When the reaction Ir(cod)(Cp)* + O* → Ir(cod)* + cyclo[CH(O)CHCHCHCH]* on Ir(111) (cod: 1,5-cyclooctadiene) is calculated with harmonic transition-state theory on rev-vdW-DF2 (remark: this method missed its lab check on barriers; the path may rise further; only an estimate, as no saddle converged), the log₁₀(k1/s⁻¹), forward step, per site with θ = 1 for each adsorbed reactant, T = 200 °C is 1.1, the log₁₀(k1/s⁻¹), forward step, per site with θ = 1 for each adsorbed reactant, T = 300 °C is 3.3, the log₁₀(k1/s⁻¹), forward step, per site with θ = 1 for each adsorbed reactant, T = 400 °C is 4.8 and the common logarithm of the rate constant of the back reaction in s⁻¹ per site, at 300 °C and unit coverages is -17.1.
When an adsorbed gold cluster of 5 atoms on the clean Ti-terminated TiN(111) surface (lowest form found, unreacted with the surface) is calculated with r2SCAN+rVV10 (remark: this method missed its lab check; the slab's magnetism may be an artefact), the binding energy per atom relative to isolated adatoms (positive = bound) is 0.11 eV, the ΔE per atom relative to bulk metal is -0.83 eV, the Eb/n relative to isolated gas-phase atoms (positive = bound) is 4.65 eV and the binding energy relative to separate adsorbed clusters of 3 and 2 atoms (positive if bound) is 0.16 eV.
When the initial uptake of HfCl4 after the inhibitor butylphosphonic acid (100 Pa; a layer with a one-molecule gap in each cell wherever it stays) on adsorbate-free Cu(111) paired with AlN(0001) bearing one NH2 or NH3 on each surface Al atom in a 3:1 ratio (precursor at 10 Pa) is calculated with transition-state theory on r2SCAN+rVV10 (no better than guessing on published processes) (remark: this method missed its lab check on sticking probabilities; first steps on ideal surfaces, not a film's selectivity; this approach missed its lab check on selectivity; uptake on Cu(111) is rough), the log10 of the Cu(111)/AlN uptake rate ratio at 150 °C is -9.8, the log10 of the Cu(111)/AlN uptake rate ratio at 250 °C is -8.8 and the log10 of the Cu(111)/AlN uptake rate ratio at 350 °C is -7.9.
We ran RPBE on Ti at the coincidence interface of Mo(110) with Ru(0001) (one solute atom per 1.05 nm², matched at 15:16 surface cells, rotated by 24.7°, Ru strained by 3% and 0.9%) (remark: the same calculation in r2SCAN missed its lab check; an idealized interface, with no sites tried inside the Ru) and found that its Rice-Wang change in work of separation per solute atom, solute on the Mo fracture surface (negative if embrittling) is 0.00 eV.
When the loosely packed step along the [11-2] direction on the (111) facet of scandium trialuminide (L12 structure, unreconstructed, one layer high, from the vicinal (243) surface with terraces 8.6 Å wide, second lowest-energy edge termination in PBEsol at midway chemical potentials, whose least coordinated atom is Al with 6 neighbours, with 0.33 fewer Sc atoms per period than the crystal and its terraces would have, mean over the Al atoms with 6 neighbours within 3.46 Å) is calculated with PBEsol, the outward relaxation perpendicular to the vicinal surface relative to the bulk-terminated position is -0.04 angstrom and the mean bond-length relaxation (d − d_bulk)/d_bulk is -2.1 %.
We ran ωB97X-D3(BJ) on gaseous Ni(C2H4)⁻ (doublet, anion of: (ethylene)nickel) (remark: more diffuse functions might bind the anion more) and found that its Ni(center)–C(ligand) distance is 1.903 angstrom.
We ran HSE06 on r2SCAN geometries on a Zn atom (bonded to 3 O; to 4 O without the defect; 2.54 Å from the defect) at interstitial H (charge -1; as a hydroxyl; nearest metals Ga at 2.4 Å, In at 2.5 Å, Zn at 2.5 Å, In at 2.8 Å and In at 2.8 Å) in amorphous InGaZnO4 generated with a cooling rate of 270 K/ps (remark: such values missed their lab check; a learned potential made the glass; metals trap two of the electrons, and in HSE06 such forms are almost never as stable as charge +1; includes a lasting rearrangement of the glass) and found that its ⁶⁷Zn quadrupole coupling constant (C_Q) is 12.2 MHz.
When an O atom (in C6H15O3Si; bonded to C and Si, and to Si of the surface) of reacted Si(OEt)4 (split into C6H15O3Si (on Si) and C2H5O (on Si)) on clean Si(100)-p(2×2) with buckled dimers (coverage 0.85 per nm²) is calculated with r2SCAN+rVV10 (remark: other products may be lower), the d(O–C) is 1.50 angstrom, the d(O–Si) is 1.73 angstrom, the d(O–Si_surf) is 1.83 angstrom and the Δz above the uppermost heavy atom of the adsorbate-free surface is 1.3 angstrom.
We ran HSE06-D3(BJ)//r2SCAN+rVV10 on the reaction P (adatom) + Si (top layer) → P (top layer) + Si (adatom) (an adatom's exchange into the top layer) on clean Si(001)-2×1, strained by +3.0% in its plane (2.51 nm² cell) (remark: not checked against measurements; a bare dimer is flat rather than buckled in some state; its electronic state is in doubt; on this stretched face a flat dimer may be lower) and found that its reaction energy (ΔE_rxn) is -0.28 eV.
When an O atom (bonded to 2 In and 2 Zn; 2.75 Å from the defect) at an O vacancy (charge +2; the missing O was bonded to 2 In and 1 Zn; nearest metals In at 2.3 Å, Zn at 2.3 Å, In at 2.7 Å, Zn at 2.8 Å and Zn at 2.9 Å) in amorphous In-Zn oxide (In:Zn = 1:3) is calculated with HSE06 on r2SCAN geometries (remark: such values missed their lab check; a learned potential made the glass), the ¹⁷O quadrupolar coupling constant C_Q is -2.06 MHz.
When a C atom (in C13H17HfO; bonded to 3 H and C; C-C 1.49 Å) of reacted Hf(MeCp)2Me(OMe) (split into C13H17HfO (on Ru) and CH3 (on Ru)) on bare Ru(0001) (coverage 0.63 per nm²) is calculated with PBEsol ΔSCF on r2SCAN+rVV10 geometries (remark: not checked against measurements; other products may be lower), the core-level C 1s binding-energy shift (relative to C bonded to 3 H and C in gaseous Hf(MeCp)2Me(OMe), after adding the adsorbate-free surface's work function) is -0.55 eV.
When gaseous cyclo[C(CO)CHCHCHCH] is calculated with PBE0-D3(BJ), the d(C-O) is 1.15 angstrom, the minimum C-C distance is 1.320 angstrom, the length of the longest C-C bond is 1.45 angstrom and the d(C-H) is 1.08 angstrom.